Computed values

We ran GGA-PBEsol on Ga3PAs2 (P3m1) and found that its lattice constant a is 3.950 Å and its lattice constant c is 19.34 Å.
When substitutional C on the N site (C_N) (site 2 of 2) in β-tritin tetranitride (1 of 16 replaced) is calculated with GGA-PBEsol, the lattice constant a is 8.898 Å, the lattice constant c is 3.427 Å, the mean distance from the doped site to its 3 nearest neighbours is 2.101 Å and the change in volume per atom is 1.302 %.